First-principles data

KAlSe2 [I4/mcm, tetragonal], (001) biaxial strain, ε = +1.2% / PBEsol+D3(BJ) / harmonic mean of the directional hole effective masses 0.747 m₀ / strain energy per atom 1.082 meV atom⁻¹ / ⟨σ∥⟩ (tension positive) 0.795 GPa
LaRuC2 [Cmcm, orthorhombic] / DFT-r2SCAN / cell length a 4.364 Å / lattice constant b 9.843 Å / c-axis length 5.340 Å / crystallographic density Dx 7.645 g/cc / nearest-neighbor distance averaged over all atoms 1.884 Å / shortest Ru–neighbor distance in the first coordination shell 2.152 Å
SnZnSSe [R3m, rhombohedral] / DFT-PBEsol (remark: without LO-TO splitting) / highest phonon wavenumber at q = 0 (without LO–TO splitting) 295 1/cm
beta-GaSe, +1% strain along [0001], no Poisson relaxation / HSE06+D3 / energy at which optical absorption first reaches 10 per micrometre 3.636 eV / R(589 nm) 21.61 % / n(589 nm) 2.738 / optical extinction coefficient at a wavelength of 589 nm 0.012 / n(193 nm) 2.028 / optical extinction coefficient at a wavelength of 193 nm 2.086 [measured: unstrained GaSe (phase not stated): refractive index 3 (at 514 nm, coarsely rounded value)]